| crystal | symmetry | theory | TCW [K] |
|---|---|---|---|
| monoclinic Na2Co2TeO6 | - | r²SCAN+U | 13 |
| CsRbHgF6 | P3m1 | r²SCAN | -14 |